First-principles data

With r2SCAN ΔSCF on r2SCAN+rVV10 geometries, we obtain for a surface O atom (bonded to H and Zn, and to In of the adsorbate; donating an H bond to O; 0.5 Å above the adsorbate-free surface's top heavy atom) beside the adsorbed product of the step O-H* + InEt3 → O-InEt2* + C2H6 on hydroxylated wurtzite ZnO(0001) surface with 5.6 OH per nm² in bridge sites (0.92 nm⁻² coverage) (remark: its lab check passed, but had no case like this; the slab has an unscreened polarization field; the product may have lower forms) a screening component of the substrate-referenced oxygen 1s binding-energy shift of 0.95 eV.